Computed values

When monoclinic YBiO₄ (space group No. 14) (calculated at 300 K) is calculated with r2SCAN, the lattice thermal conductivity is 2.7 W/(m·K), the isotopically pure lattice thermal conductivity is 2.7 W/(m·K), the phonon thermal conductivity κph in grains of size 100 nm is 2.1 W/(m·K), the phononic thermal diffusivity is 1.1 mm²/s, the ρc_v is 2.46 MJ/(m³ K) and the heat-capacity-weighted anharmonic phonon linewidth as a percentage of frequency is 2.6.
We ran r2SCAN on brannerite-type CuV2O6 (space group C2/m) and found that its Δa/a0 in percent at a ΔV/V0 of 1% is 0.15, its relative change in lattice constant b (%) for a volume expansion of 1% is 0.00 and its axial strain εc (%) at a volume strain of 1% is 0.48.
We ran r²SCAN + spin-orbit coupling on conduction electrons in triclinic Sr₄Sn₄O₁₁ (space group No. 1) and found that its peak τ-scaled power factor σS²/τ at 300 K under the constraint abs(S) ≥ 100 μV K⁻¹ is 13 ×10¹⁰ W/(m K² s).
When orthorhombic La₃NSe₃ (space group No. 62) is calculated with r²SCAN+rVV10 and r²SCAN, the averaged LO-phonon energy ELO is 32 meV.
We ran r²SCAN + spin-orbit coupling on conduction electrons in C15 CuBe₂ (remark: The undoped crystal's own electrons and holes change the coefficient by 10 μV/K or more up to 10²¹ per cm³ at 300 K, up to 10²¹ at 600 K and up to 10²¹ at 900 K, and the second set's often at heavier doping and lower temperature too. Those values hang on the overlap, and on giving electrons and holes the same relaxation time. r2SCAN can close a real gap) and found that its Seebeck coefficient (1e+18 cm⁻³ doping, 300 K) is 0 uV/K, its Seebeck coefficient (1e+19 cm⁻³ doping, 300 K) is 0 uV/K, its Seebeck coefficient (1e+20 cm⁻³ doping, 300 K) is 0 uV/K and its Seebeck coefficient (1e+21 cm⁻³ doping, 300 K) is -1 uV/K.
When conduction electrons in hexagonal SrZnOTe (space group No. 186) is calculated with HSE06 + spin-orbit coupling, the largest ratio of power factor to scattering time at 300 K is 19 ×10¹⁰ W/(m K² s), the largest ratio of power factor to scattering time at 600 K is 53 ×10¹⁰ W/(m K² s) and the largest ratio of power factor to scattering time at 900 K is 85 ×10¹⁰ W/(m K² s).
We ran r2SCAN on tetragonal Bi₂PdO₄ (space group No. 130) and found that its static relative permittivity is 18.5.
We ran r²SCAN + spin-orbit coupling on monoclinic AgPb₂Br₅ (space group No. 15) and found that its S (undoped, τ ∝ 1/DOS, 900 K) is 808 uV/K.
When positive charge carriers (holes) in orthorhombic AgScSnS₄ (space group No. 74) is calculated with r²SCAN + spin-orbit coupling (remark: The undoped crystal's own electrons and holes change the coefficient by 10 μV/K or more up to 10¹⁹ per cm³ at 600 K and up to 10²⁰ at 900 K, and the second set's often at heavier doping and lower temperature too. Those values, of which some even have their sign reversed, hang on the gap, and on giving electrons and holes the same relaxation time. r2SCAN usually makes a gap too narrow. HSE06 gives these bands a gap of 0.92 eV), the Seebeck coefficient (1e+18 cm⁻³ doping, 600 K) is -8 uV/K, the Seebeck coefficient (1e+19 cm⁻³ doping, 600 K) is 428 uV/K, the Seebeck coefficient (1e+20 cm⁻³ doping, 600 K) is 284 uV/K and the Seebeck coefficient (1e+21 cm⁻³ doping, 600 K) is 125 uV/K.
We ran r²SCAN+U and HSE06 on monoclinic Mn₂VO₃(PO₄) (space group No. 8) and found that its static relative permittivity is 10.9.
We ran r²SCAN+rVV10 and r²SCAN on monoclinic C₁₆H₁₄K₂N₆O₅ (space group No. 5) and found that its max. longitudinal piezo coefficient e is 0.05 C m⁻², its max. thickness-mode k² is 0.3 %, its maximum e31,f is 0.11 C m⁻² and its maximum energy harvesting figure of merit is 0.37 GPa.
When BaVOF4 (space group Fdd2) is calculated with r²SCAN+U, the specific heat at constant volume at 298 K is 0.517 J/g·K.